{"compound": "zinc-blende indium(III) phosphide", "system": "point defect I_{P}, charge +2, no free-carrier scattering, 1e20 defects/cm³", "method": "HSE06 (partly with r2SCAN force constants) + T-matrix and Boltzmann transport", "remark": "the same calculation in r2SCAN missed its lab check on dopants that give free carriers; the defect's scattering is probably a little low", "κL (300 K, defect IFC perturbation only) [W m-1 K-1]": 23.6}
{"compound": "diamond-cubic germanium", "system": "point defect Mg_{Ge}, charge -2, no free-carrier scattering, 1e20 defects/cm³", "method": "PBEsol (partly with r2SCAN force constants) + T-matrix and Boltzmann transport", "remark": "the same calculation in r2SCAN missed its lab check on dopants that give free carriers; the host's gap nearly or wholly closes in this functional; sensitive to a small gap between the defect's levels", "lattice thermal conductivity at 300 K with a boundary scattering length of 20 nm [W m-1 K-1]": 5.64, "lattice thermal conductivity at 300 K with a boundary scattering length of 100 nm [W m-1 K-1]": 10.0, "lattice thermal conductivity at 300 K with a boundary scattering length of 1000 nm [W m-1 K-1]": 15.8}
{"compound": "diamond (carbon)", "system": "point defect Ti_{i}, neutral, 1e20 defects/cm³", "method": "HSE06 (partly with r2SCAN force constants) + T-matrix and Boltzmann transport", "remark": "the same calculation in r2SCAN missed its lab check; from a small supercell, whose images affect the defect strongly", "κ_lat at 300 K with defect-induced IFC changes alone (defect mass set to zero) [W m-1 K-1]": 804}
{"compound": "zinc-blende carborundum", "system": "point defect Zn_{C}, charge +4, Zn relaxed off the site, like an interstitial beside a vacancy, no free-carrier scattering, 1e20 defects/cm³", "method": "r2SCAN + T-matrix and Boltzmann transport", "remark": "this method missed its lab check on dopants that give free carriers; the defect's scattering is probably a little low; may not be converged in the phonon mesh", "lattice thermal conductivity at 300 K with a boundary scattering length of 20 nm [W m-1 K-1]": 26.3, "lattice thermal conductivity at 300 K with a boundary scattering length of 100 nm [W m-1 K-1]": 49.8, "lattice thermal conductivity at 300 K with a boundary scattering length of 1000 nm [W m-1 K-1]": 73.1}
{"compound": "diamond cubic elemental silicon", "system": "point defect W_{i}, neutral", "method": "HSE06 (partly with r2SCAN force constants) + T-matrix and Boltzmann transport", "remark": "the same calculation in r2SCAN missed its lab check; rough, as it's largely extrapolated to long waves; from a small supercell, whose images affect the defect strongly", "κ_lat(300 K) at a defect concentration of 1×10²¹ cm⁻³ [W m-1 K-1]": 14.5}
{"compound": "monoclinic gallia", "system": "point defect F_{i}, charge -1, no free-carrier scattering, 1e20 defects/cm³, averaged over directions", "method": "HSE06 (partly with r2SCAN force constants) + T-matrix and Boltzmann transport", "remark": "the same calculation in r2SCAN missed its lab check on dopants that give free carriers; the defect's scattering is probably a little low", "lattice thermal conductivity at 300 K with a boundary scattering length of 20 nm [W m-1 K-1]": 5.02, "lattice thermal conductivity at 300 K with a boundary scattering length of 100 nm [W m-1 K-1]": 7.85, "lattice thermal conductivity at 300 K with a boundary scattering length of 1000 nm [W m-1 K-1]": 11.8}
{"compound": "wurtzite beryllia", "system": "point defect H_{O}, charge +1, no free-carrier scattering, 1e20 defects/cm³, averaged over directions", "method": "r2SCAN + T-matrix and Boltzmann transport", "remark": "this method missed its lab check on dopants that give free carriers", "phonon thermal conductivity at 300 K with the defect's mass mismatch but unchanged force constants [W m-1 K-1]": 283}
{"compound": "wurtzite aluminium nitride", "space_group": "P63mc, no. 186", "system": "point defect Sn_{Al}, charge -1, no free-carrier scattering, 1e20 defects/cm³, averaged over directions", "method": "PBEsol (partly with r2SCAN force constants) + T-matrix and Boltzmann transport", "remark": "the same calculation in r2SCAN missed its lab check on dopants that give free carriers; the defect's scattering is probably a little low", "κL (300 K, defect IFC perturbation only) [W m-1 K-1]": 114}
{"compound": "BN", "space_group": "F-43m", "system": "interstitial As, charge +3, no free-carrier scattering, 1e20 defects/cm³", "method": "HSE06 (partly with r2SCAN force constants) + T-matrix and Boltzmann transport", "remark": "the same calculation in r2SCAN missed its lab check on dopants that give free carriers; the defect's scattering is probably a little low", "κ_lat at 300 K with defect-induced IFC changes alone (defect mass set to zero) [W m-1 K-1]": 326}
{"compound": "cubic BAs", "space_group": "F-43m", "system": "interstitial N, charge +1, no free-carrier scattering, 1e20 defects/cm³", "method": "PBEsol (partly with r2SCAN force constants) + T-matrix and Boltzmann transport", "remark": "the same calculation in r2SCAN missed its lab check on dopants that give free carriers; from a small supercell, whose images affect the defect strongly; rough, as an atom is too loosely held to be harmonic; rough, as its distortion may be an artifact of one k-point", "κ_lat at 300 K with defect-induced IFC changes alone (defect mass set to zero) [W m-1 K-1]": 145}
{"compound": "zinc-blende Ge0.5Si0.5", "system": "point defect Ni_{Ge}, ordered model, neutral", "method": "r2SCAN + T-matrix and Boltzmann transport", "remark": "this method missed its lab check; rough, as its electronic state depends on the k-points; the real, disordered material conducts heat much less well", "phononic thermal conductivity at 300 K with 1 × 10¹⁷ defects per cubic centimeter [W m-1 K-1]": 123, "κL at 300 K with 1 × 10¹⁸ defects/cm³ [W m-1 K-1]": 104, "κph (T = 300 K, n_def = 1 × 10¹⁹ cm⁻³) [W m-1 K-1]": 65.5, "lattice heat conductivity for 1 × 10²⁰ defects per cubic centimetre at 300 K [W m-1 K-1]": 24.4}
{"compound": "corundum (aluminium oxide)", "system": "point defect C_{O}, charge -2, no free-carrier scattering, 1e20 defects/cm³", "method": "PBEsol (partly with r2SCAN force constants) + T-matrix and Boltzmann transport", "remark": "the same calculation in r2SCAN missed its lab check on dopants that give free carriers; the defect's scattering is probably a little low; the change in the bonds probably reaches beyond the atoms calculated", "in-plane (⊥ c) lattice thermal conductivity at 300 K [W m-1 K-1]": 31.3, "phonon thermal conductivity parallel to the c-axis at T = 300 K [W m-1 K-1]": 31.9}
{"compound": "zinc-blende boron monophosphide", "system": "point defect As_{B}, charge +2, no free-carrier scattering, 1e20 defects/cm³", "method": "r2SCAN + T-matrix and Boltzmann transport", "remark": "this method missed its lab check on dopants that give free carriers", "phonon thermal conductivity at 300 K with the defect's mass mismatch but unchanged force constants [W m-1 K-1]": 168, "κL (300 K, defect IFC perturbation only) [W m-1 K-1]": 346}
{"compound": "aluminium antimonide", "space_group": "F-43m, no. 216", "system": "point defect O_{i}, charge -2, no free-carrier scattering, 1e20 defects/cm³", "method": "HSE06 (partly with r2SCAN force constants) + T-matrix and Boltzmann transport", "remark": "the same calculation in r2SCAN missed its lab check on dopants that give free carriers; the defect's scattering is probably a little low", "lattice thermal conductivity at 300 K with a boundary scattering length of 20 nm [W m-1 K-1]": 3.63, "lattice thermal conductivity at 300 K with a boundary scattering length of 100 nm [W m-1 K-1]": 6.52, "lattice thermal conductivity at 300 K with a boundary scattering length of 1000 nm [W m-1 K-1]": 11.5}
{"compound": "cubic aluminium phosphide", "system": "point defect Mg_{Al}, charge -1, no free-carrier scattering", "method": "r2SCAN + T-matrix and Boltzmann transport", "remark": "this method missed its lab check on dopants that give free carriers; the defect's scattering is probably a little low", "phononic thermal conductivity at 300 K with 1 × 10¹⁷ defects per cubic centimeter [W m-1 K-1]": 106, "κL at 300 K with 1 × 10¹⁸ defects/cm³ [W m-1 K-1]": 105, "κph (T = 300 K, n_def = 1 × 10¹⁹ cm⁻³) [W m-1 K-1]": 100, "lattice heat conductivity for 1 × 10²⁰ defects per cubic centimetre at 300 K [W m-1 K-1]": 75.5, "κ_lat(300 K) at a defect concentration of 1×10²¹ cm⁻³ [W m-1 K-1]": 36.8}
{"compound": "rutile germanium oxide", "space_group": "P42/mnm, no. 136", "system": "point defect Al_{Ge}, charge -1, no free-carrier scattering, 1e20 defects/cm³, averaged over directions", "method": "r2SCAN + T-matrix and Boltzmann transport", "remark": "this method missed its lab check on dopants that give free carriers; the defect's scattering is probably a little low", "κL (300 K, defect IFC perturbation only) [W m-1 K-1]": 51.7}
{"compound": "wurtzite indium(III) nitride", "space_group": "P63mc, no. 186", "system": "point defect F_{N}, charge +2, no free-carrier scattering, averaged over directions", "method": "r2SCAN + T-matrix and Boltzmann transport", "remark": "this method missed its lab check on dopants that give free carriers; the defect's scattering is probably a little low", "phononic thermal conductivity at 300 K with 1 × 10¹⁷ defects per cubic centimeter [W m-1 K-1]": 118, "κL at 300 K with 1 × 10¹⁸ defects/cm³ [W m-1 K-1]": 115, "κph (T = 300 K, n_def = 1 × 10¹⁹ cm⁻³) [W m-1 K-1]": 99.1, "lattice heat conductivity for 1 × 10²⁰ defects per cubic centimetre at 300 K [W m-1 K-1]": 54.8, "κ_lat(300 K) at a defect concentration of 1×10²¹ cm⁻³ [W m-1 K-1]": 21.9}
{"compound": "β-trisilicon tetranitride", "system": "point defect H_{N}, 2c (on the threefold axis) N site, charge +2, no free-carrier scattering, 1e20 defects/cm³, averaged over directions", "method": "PBEsol (partly with r2SCAN force constants) + T-matrix and Boltzmann transport", "remark": "the same calculation in r2SCAN missed its lab check on dopants that give free carriers; this method makes the pure crystal's conductivity far too high; rough, as a distortion around the defect is nearly unstable", "phonon thermal conductivity at 300 K with the defect's mass mismatch but unchanged force constants [W m-1 K-1]": 153}
{"compound": "ZB gallium(III) arsenide", "system": "point defect O_{i}, charge -2, no free-carrier scattering", "method": "HSE06 (partly with r2SCAN force constants) + T-matrix and Boltzmann transport", "remark": "the same calculation in r2SCAN missed its lab check on dopants that give free carriers; the defect's scattering is probably a little low", "phononic thermal conductivity at 300 K with 1 × 10¹⁷ defects per cubic centimeter [W m-1 K-1]": 46.1, "κL at 300 K with 1 × 10¹⁸ defects/cm³ [W m-1 K-1]": 45.5, "κph (T = 300 K, n_def = 1 × 10¹⁹ cm⁻³) [W m-1 K-1]": 40.7, "lattice heat conductivity for 1 × 10²⁰ defects per cubic centimetre at 300 K [W m-1 K-1]": 24.0, "κ_lat(300 K) at a defect concentration of 1×10²¹ cm⁻³ [W m-1 K-1]": 9.52}
{"compound": "ZnInGaO4", "space_group": "R3m", "system": "H on O's site, ordered model, (1 Ga + 3 Zn)-coordinated O site, charge +1, no free-carrier scattering, 1e20 defects/cm³, averaged over directions", "method": "r2SCAN + T-matrix and Boltzmann transport", "remark": "this method missed its lab check on dopants that give free carriers; the defect's scattering is probably a little low; the real, disordered material conducts heat much less well", "κL (300 K, defect IFC perturbation only) [W m-1 K-1]": 20.3}
{"compound": "wurtzite ZnO", "space_group": "P63mc", "system": "C on Zn's site, charge +2, C relaxed off the site, no free-carrier scattering, 1e20 defects/cm³, averaged over directions", "method": "PBEsol (partly with r2SCAN force constants) + T-matrix and Boltzmann transport", "remark": "the same calculation in r2SCAN missed its lab check on dopants that give free carriers; rough, as an atom is too loosely held to be harmonic", "phonon thermal conductivity at 300 K with the defect's mass mismatch but unchanged force constants [W m-1 K-1]": 41.4}
{"compound": "zinc-blende indium(III) arsenide", "space_group": "F-43m, no. 216", "system": "point defect Te_{As}, charge +1, no free-carrier scattering, 1e20 defects/cm³", "method": "PBEsol (partly with r2SCAN force constants) + T-matrix and Boltzmann transport", "remark": "the same calculation in r2SCAN missed its lab check on dopants that give free carriers; the defect's scattering is probably a little low; the host's gap nearly or wholly closes in this functional", "lattice thermal conductivity at 300 K with a boundary scattering length of 20 nm [W m-1 K-1]": 2.82, "lattice thermal conductivity at 300 K with a boundary scattering length of 100 nm [W m-1 K-1]": 5.63, "lattice thermal conductivity at 300 K with a boundary scattering length of 1000 nm [W m-1 K-1]": 10.3}
{"compound": "wurtzite gallium(III) nitride", "space_group": "P63mc, no. 186", "system": "point defect Cu_{i}, charge +1, no free-carrier scattering, 1e20 defects/cm³, averaged over directions", "method": "r2SCAN + T-matrix and Boltzmann transport", "remark": "this method missed its lab check on dopants that give free carriers; the defect's scattering is probably a little low", "κ_lat at 300 K with defect-induced IFC changes alone (defect mass set to zero) [W m-1 K-1]": 131}
{"compound": "zinc-blende aluminium arsenide", "system": "point defect Zr_{Al}, charge +1, no free-carrier scattering", "method": "r2SCAN + T-matrix and Boltzmann transport", "remark": "this method missed its lab check on dopants that give free carriers; the defect's scattering is probably a little low", "phononic thermal conductivity at 300 K with 1 × 10¹⁷ defects per cubic centimeter [W m-1 K-1]": 99.9, "κL at 300 K with 1 × 10¹⁸ defects/cm³ [W m-1 K-1]": 95.2, "κph (T = 300 K, n_def = 1 × 10¹⁹ cm⁻³) [W m-1 K-1]": 71.6, "lattice heat conductivity for 1 × 10²⁰ defects per cubic centimetre at 300 K [W m-1 K-1]": 32.9, "κ_lat(300 K) at a defect concentration of 1×10²¹ cm⁻³ [W m-1 K-1]": 11.6}